{"compound": "CaVB₄", "space_group": "No. 191", "system": "Ti_V, on 1 of 4 sublattice sites", "method": "TPSS", "density of states within about 0.4 eV of the Fermi level [states/eV per atom]": 0.327}
{"compound": "Ba2IrGaN", "space_group": "P4/mmm", "system": "Bi substituting for Ir, 1 in 6", "method": "r2SCAN+D3(BJ)", "density of states within about 0.4 eV of the Fermi level [states/eV per atom]": 0.609}